crystal, system, method, remark, "migration energy for long-range transport measured from the global-minimum site, charge state +1 [eV]"
hydrogen interstitial (H_i) in amorphous In-Mg oxide with In:Mg = 5:1, "sample #4, 145 atoms", r²SCAN, "a learned potential made the glass; the activation energy is too high, to judge by measurements on In-Ga-Zn oxides", 0.98
interstitial H in amorphous In2O3 (in cells of 150 atoms), "sample #5, 150 atoms", HSE06 (relaxed in HSE06), "a learned potential made the glass; the activation energy is too high, to judge by measurements on In-Ga-Zn oxides", 1.27
interstitial H in amorphous In-Ga-Mg oxide (In:Ga:Mg = 1:1:1), mean over samples, HSE, "a learned potential made the glass; the activation energy is too high, to judge by measurements on In-Ga-Zn oxides", 1.48
H_i in a-In-Ga-Zn-O (In:Ga:Zn = 2:2:1), "sample #7, 168 atoms", HSE, "a learned potential made the glass; the activation energy is too high, to judge by measurements", 1.12
H_i in a-In-Ga-Sn-O (In:Ga:Sn = 4:1:1), "sample #2, 155 atoms", DD-PBE0, "a learned potential made the glass; the activation energy is too high, to judge by measurements on In-Ga-Zn oxides", 1.27